Formula; Space group; Case; Functional; Remark; Result
Ag2HgGeS4; Pc, #7; -; r2SCAN; -; net magnetic moment μ 0.00 μB/atom
LiZr3In4; P4/mmm, #123; -; linear response in r2SCAN; -; λep 0.34
In6WO12; R-3; -; r2SCANh; -; "electronic part of the relative permittivity (εel) 4.52; min. optical phonon freq. (Γ point) 94 cm-1; wavenumber of the highest vibrational mode at the Brillouin zone center with TO–LO splitting 838 cm-1"
Cu2ZnSiTeS3; Cm; -; r2SCAN+rVV10; -; atomic volume 19.6 Å^3/atom
Cs2U3O8(TeO3)2; P-1, #2; -; r2SCAN with the gap of HSE06, with independent particles; -; "extinction coefficient k of the film at 248 nm 0.45; refractive index n of the film at 248 nm 2.13"
Er2GeSi2; Immm, #71; (0 1 1) surface plane; r2SCAN; perhaps lowered by a distortion; surface formation energy 0.92 J m-2
NbMn2Ni9; P4/mmm, #123; -; r2SCAN; -; "G 95 GPa; Young's modulus E 245 GPa"
Ta2Fe3Ga; P63/mmc; -; r2SCAN; -; calculated band-gap energy 0.00 eV